{"compound": "AlCl₂F on Al/Co-terminated CoAl(110)", "method": "rev-vdW-DF2", "remark": "some starts fell apart, so it may be short-lived", "shortest bond from adsorbate Al to surface Co [Å]": 2.35, "shortest bond from adsorbate Al to surface Al [Å]": 2.76, "shortest bond from adsorbate Cl to surface Co [Å]": 2.37, "shortest bond from adsorbate F to surface Al [Å]": 1.93, "longest Al-Cl bond length within the adsorbate [Å]": 2.31, "Al-F bond length within the adsorbate [Å]": 1.81}